DFT results

crystal & space group & functional & remark & mixing enthalpy with respect to Fm-3m Cs$_{2}$NaAsBr$_{6}$ and Fm-3m Cs$_{2}$NaAsCl$_{6}$ [meV/atom] \\
\hline
Cs$_{2}$NaAsBr$_{2}$Cl$_{4}$ & I4/mmm, no. 139 & WC & doubtful: the cell and its end members may not have kept one structure & 6.081 \\